First-principles data

I41md NbP(001) on Cmce Bi2TeO6(010)
functional: r²SCAN+rVV10 with HSE06 band edges
remark: this method failed a lab check: a barrier's change between two metals on one substrate
Schottky barrier to the conduction band: 0.29 eV
Schottky barrier to the valence band: 2.67 eV

interfacial nitrogen impurity on silicon lattice sites, CoSi2(001) on Si(001), with half a monolayer of cobalt, 1.69×10¹⁴ per cm²
functional: r2SCAN
remark: another sort of site lies lower; the contact is strongly strained; a lone dopant may differ; an idealized interface; this method failed its lab check
energy of an interstitial in bulk Si relative to the main interface site: 0.81 eV
site energy w.r.t. the main interface site (substitutional, bulk-like Si): 0.95 eV
E(Si site, 7th Si atomic layer) − E(main interface site): 0.85 eV
relative energy (Si site in the 3rd Si atomic layer vs. main interface site): 0.11 eV
ΔE (substituting for Si in Si atomic layer 2, relative to the main interface site): 0.00 eV
relative energy when substituting for Si in the first Si atomic layer (main interface site = 0): 0.30 eV